Computed values

At the HSE12s level, the (100) surface of Mg3Si2 [#96] (film thickness 5.2 Å) (remark: doubtful: it includes the strain energy of another functional's geometry) shows an E_surf of 0.74 J/m2.

According to DFT-PBEsol, the (101) surface of CaNi4Sn2 [#140] (film thickness 5.4 Å) has an E_surf of 1.35 J/m2.

At the DFT-PBEsol level, the (0001) surface of CsMo3Te3 [#176] (film thickness 11.4 Å) shows an E_surf of 0.75 J/m2.

According to HISS, the (010) surface of AlCdCuS3 [#8] (film thickness 5.7 Å) (remark: doubtful: it includes the strain energy of another functional's geometry) has an E_surf of 0.56 J/m2.